Simulation summary

1. Ti₇TaC₈ [Fm-3m], dilute-limit H incorporation: DFT (r2SCAN) heat of solution of H on C's site -1.24 eV, heat of solution of H on C's site at saturation -0.34 eV, change of volume by one atom of H on C's site 1.0 Å³